| compound | symmetry | case | theory | remark | result |
|---|---|---|---|---|---|
| rutile GeO2 | P42/mnm | Y on Ge's site, charge +1, spin 1, about C2v symmetry, nucleus: Ge with 6 O at 1.79 to 1.94 Å, 1.94 Å from the atom with the most spin, mean of 2 alike | DD-PBE0 on HSE06 geometries | - | germanium-73 quadrupole coupling constant (QCC) 29.8 MHz; N↑ − N↓ in the atom's Voronoi cell -0.009 electrons |
| bare Pt(111) surface | - | ordered monolayer of the thiol C12H23F3S (R-SH → RS* + ½ H2, R = 12,12,12-trifluorododecyl), coverage 3.75 molecules nm⁻², 1 per surface cell | r²SCAN+rVV10 on rev-vdW-DF2 geometries | not checked against measurements | energy of reaction per attached molecule starting from the unfunctionalised substrate and the gas (negative if downhill) -2.83 eV; substrate work function before coating 5.83 eV |
| Si | Fd-3m | interstitial Ge at the Frank partial of interstitial type, Burgers vector 1/3⟨111⟩, line along ⟨110⟩, fault plane (111), core structure: 5/7 ring, with every atom fourfold, one defect per 15.4 Å of line | DFT (r2SCAN) | - | d_NN(Ge) at the dislocation core, q = 0 2.43 angstrom; Loewdin partial charge of the germanium atom at the dislocation core, for overall defect charge 0 -0.07 e; distance of the lowest-energy site from the dislocation core centre, charge state 0 3.6 angstrom; excess Voronoi cell volume in the defect-free core at its preferred segregation site (charge state 0) 4.1 % |
| rutile SnO2 | - | O-site S, charge +1, spin 1/2, about C2v symmetry, nucleus: S with 3 Sn at 2.36 to 2.40 Å, part of the defect and with the most spin | PBEsol on HSE06 geometries | this charge is never the stable one | ³³S NQCC -17.2 MHz; N↑ − N↓ in the atom's Voronoi cell 0.578 electrons |
| gas-phase formation of MoO2F2 and HBr from MoO2BrF and HF by protonolysis | - | - | transition-state theory with Eckart tunneling on CCSD(T)//ωB97X-D3(BJ) | the same calculation in ωB97M-V missed its lab check on rates; its basis overbinds saddles with such heavy atoms, so the barrier is probably too low | log10 k at 100 °C (high-pressure limit, k in cm³ molecule⁻¹ s⁻¹) -20.0; log10 k at 200 °C (high-pressure limit, k in cm³ molecule⁻¹ s⁻¹) -18.6; log10 k at 300 °C (high-pressure limit, k in cm³ molecule⁻¹ s⁻¹) -17.6; log10 k at 400 °C (high-pressure limit, k in cm³ molecule⁻¹ s⁻¹) -16.9 |
| h-BN | - | H-O pair (H_i–O_N), at the measured lattice, charge +1, spin 1/2, about Cs symmetry, nucleus: B with 3 N at 1.44 to 1.46 Å, 2.35 Å from the atom with the most spin, mean of 2 alike | hybrid DFT (HSE06) | in a test radical the isotropic part was over 25% off the all-electron value | boron-11 hyperfine tensor eigenvalue closest to zero -1.31 MHz; intermediate-magnitude principal value of A(¹¹B) -4.04 MHz; largest-magnitude principal value of A(¹¹B) -5.68 MHz; core spin-polarisation contribution to the ¹¹B Fermi contact term -0.18 MHz |
| O vacancy near the interfaces of ZrO2 over SiO2 on Si(001) | - | 4.7 Å into the amorphous ZrO2 from interface 3, the second interface of SiO2 with ZrO2, at a site bonded to 3 Zr, Fermi level at the VBM of Si, against O2 molecules | hybrid DFT (HSE06) | one site in one model; the defect moves or rebonds away from this site; a lower structure may be missing; not checked against measurements | defect formation energy in charge state +2 3.50 eV |
| the reaction Ir(C2H4)2(acac)(g) + 1.528 B2H6(g) → Ir(s) + 1/2 Hacac(g) + 11/6 CH3CHCH2(g) + CO(g) + 55/18 BH3(g) | - | Hacac: acetylacetone (enol), acac: acetylacetonate | optB88-vdW//rev-vdW-DF2 | this method missed its lab check, putting depositions too far uphill | ZPE-uncorrected reaction energy (electronic energies only) 3.08 eV; reaction free energy at 200 °C with each gas at 1 bar -0.37 eV; reaction free energy at 300 °C with each gas at 1 bar -0.99 eV; reaction free energy at 400 °C with each gas at 1 bar -1.62 eV |
| GaAlAs2 (P-4m2) containing 1.4×10²¹ Cd atoms/cm³ in place of 12.5% of the Al atoms | - | ordered alloy supercell, periodic charge-neutral doping, pristine r2SCAN lattice constants, SOC not included | DFT (r2SCAN) | not checked against measurements | rigid-band Fermi energy measured downward from the valence band edge of the dopant-free host at matched hole density 0.287 eV; Fermi-level DOS of the undoped crystal in the rigid-band approximation (RBA) at the same hole density p 7.6e+21 per eV per cm³ |
| hydroxyl-terminated monoclinic ZrO2(001) with 7.5 bridging OH/nm², loaded with 5.6 HCl/nm² | - | removal of one surface atom as H2O(g), periodic surface cell, 1.07 nm² in area | r²SCAN+rVV10 | not checked against measurements; a rebuilt layer, which a real surface needn't reach; an upper bound | ΔE_removal at the most favorable site found, with any ligands drawn from the surface 1.20 eV |
| wurtzite GaN | - | F-Li pair (F_i–Li_Ga), net spin moment: 1 μB for charge 0, 0 μB for charge -1 | DD-r²SCAN | the same atoms are lower as another defect; such values missed their lab check | structural relaxation energy of the q = 0 state from the atomic positions of the q = -1 state 0.72 eV; HR factor, q = 0, starting at the q = -1 geometry 18; effective phonon frequency ħΩ for charge state 0 in the 0/-1 configuration coordinate diagram 34 meV; structural relaxation energy of the q = -1 state from the atomic positions of the q = 0 state 0.81 eV; HR factor, q = -1, starting at the q = 0 geometry 19; effective phonon frequency ħΩ for charge state -1 in the 0/-1 configuration coordinate diagram 39 meV |
| zincblende BAs | - | B-site Sb, net spin moment: 0 μB for charge +2, 1 μB for charge +1 | DD-r²SCAN | - | (+1/+2) thermodynamic transition level above the valence band edge 0.99 eV; (+1/+2) thermodynamic transition level below the conduction band edge 0.89 eV |
| amorphous oxide of Ga and Zn in the atomic ratio 1:2 | - | O atom (bonded to 1 Ga and 3 Zn; 3.56 Å from the defect) at interstitial H (charge -1; as a hydroxyl; nearest metals Ga at 2.4 Å, Zn at 2.5 Å, Zn at 2.5 Å, Zn at 2.7 Å and Zn at 2.7 Å) | HSE06 on r²SCAN geometries | such values missed their lab check; a learned potential made the glass; metals trap two of the electrons, and in HSE06 such forms are almost never as stable as charge +1; includes a lasting rearrangement of the glass | NQCC C_Q for ¹⁷O 2.38 MHz |
| model of the nitrided Si(110)–SiO2 interface | - | O atom (bonded to 2 Si at 1.62 Å with an angle of 128°; 3.1 Å from the defect's centre; 2.1 Å into the amorphous SiO2 from the interface) at an N dangling bond (backed by two Si) with O in place of the N (charge 0; 0.1 Å into the amorphous SiO2 from the interface) in a stack | HSE06 ΔSCF | atoms' shifts narrowly missed their lab check; one small model of the interface | defect-induced shift in the O 1s binding energy of the same atom -0.26 eV |
| amorphous In-Ga-Zn oxide (In:Ga:Zn = 1:4:1) | - | Ga atom (bonded to 4 O; 3.89 Å from the defect) at interstitial H (charge -1; as H on metal; nearest metals Ga at 1.5 Å, Ga at 2.6 Å, Ga at 2.6 Å, In at 2.9 Å and Zn at 3.2 Å) | HSE06 on r²SCAN geometries | such values missed their lab check; a learned potential made the glass; usually not the lowest form at this charge; includes a lasting rearrangement of the glass | NQCC C_Q for Ga-71 -16.3 MHz |
| clean C54-TiSi2(001) slab | - | Si atom (bonded to 2 Si and 2 Ti of the surface) of reacted SiCl2 (split into Si (on Si and Ti) and 2 × Cl (on Ti)), coverage 0.64 × 10¹⁴ cm⁻² | PBEsol ΔSCF on r²SCAN+rVV10 geometries | its lab check passed, but had no case like this; the thin slab distorts; the surface is metastable, as it has a lower form; other products may be lower | Si 2p3/2 BE (vs. E_F, one-point calibration to experiment) 98.52 eV; Si 2p3/2 CLS relative to the substrate component -0.63 eV |